First-principles data

| Crystal | System | Theory | Remark | Result |
|---|---|---|---|---|
| bare Ge(100) p(2×2) surface with tilted dimers | F atom (bonded to Ge of the surface; one of 2 alike) of reacted F2 (split into 2 × F (on Ge)), 0.78 nm⁻² coverage | HSE06 ΔSCF on r2SCAN+rVV10 geometries | not checked against measurements; other products may be lower | core-level F 1s binding-energy shift (relative to F bonded to F in gaseous F2) -8.12 eV |
| N on O's site in amorphous InGaZnO4 of low density (4.75 g/cm³) | at an O site originally bonded to Ga at 1.86 Å, Ga at 1.89 Å, In at 2.23 Å, Fermi level at the conduction band minimum, against ½N2 and ½O2 | HSE06 | a learned potential made the glass; not checked against measurements, and a related check on crystals missed; a single hole may be bound too weakly; one site in one model | formation energy (charge 0) 4.70 eV |
| bare C54-TiSi2(001) | surface Si atom (bonded to Si and 4 Ti, and to Al of the adsorbate; 0.2 Å below the adsorbate-free surface's top heavy atom) beside reacted AlMe2Cl (inserted into a surface bond), coverage 0.64 per nm² | RPBE ΔSCF on r2SCAN+rVV10 geometries | its lab check passed, but had no case like this; the thin slab distorts; the surface is metastable, as it has a lower form; other products may be lower | core-level Si 2p3/2 binding energy (from the Fermi level, calibrated to one measured line) 98.93 eV; core-level Si 2p3/2 binding-energy shift (relative to the substrate's own line) -0.15 eV |
| (1̄11)-oriented monoclinic ZrO₂ after surface hydroxylation (4.5 × 10¹⁴ OH/cm² in bridging sites) | C atom (bonded to H and 2 C) of intact adsorbed acetylacetone (enol), 0.75 nm⁻² coverage | PBEsol ΔSCF on r2SCAN+rVV10 geometries | not checked against measurements; at best metastable, as a reacted form is lower; a bond of the surface opens | core-level C 1s binding-energy shift (relative to C bonded to H and 2 C in gaseous Hacac) -0.95 eV |